ZrO₂(1̄11) (monoclinic, hydroxylated, bridging OH at 4.5 nm⁻²), surface Zr atom (bonded to 6 O and H; 1.6 Å below the adsorbate-free surface's top heavy atom) beside intact adsorbed SiHMe3, surface concentration Γ = 0.75 nm⁻² by PBEsol ΔSCF on r2SCAN+rVV10 geometries (remark: its lab check passed, but had no case like this; its calibration, in a metal, may not carry over; less sure for a transition metal in a compound) -> core-level Zr 3d5/2 binding energy (from the vacuum level of the adsorbate-free surface, calibrated to one measured line) 185.53 eV
Ge(100)-2×1 surface saturated with H–Ge–Ge–OH dimers, all oriented the same way within a row, Zr atom (in Cl3Zr; bonded to 3 Cl, and to 2 O of the surface) of the adsorbed product of the step O-H* + ZrCl4 → O-ZrCl3* + HCl, surface concentration Γ = 0.78 nm⁻² by HSE06 ΔSCF on r2SCAN+rVV10 geometries (remark: its lab check passed, but had no case like this; its calibration, in a metal, may not carry over; the product may have lower forms; less sure, as electrons probably drifted into a level that the hole pulls down; less sure for a transition metal in a compound) -> core-level Zr 3d5/2 binding energy (from the vacuum level of the adsorbate-free surface, calibrated to one measured line) 186.52 eV